Calculated properties

[GGA-PBEsol] α-quartz SiO₂(101̄0) with a vicinal OH density of 7.6 per nm², band of the O-H stretch of weakly hydrogen-bonded OH bonded to Si (3 modes per cell) at the reacting site before the step O-H* + HfCl4 → O-HfCl3* + HCl, 1.3 nm² cell: mean length of the stretching bonds = 0.989 Å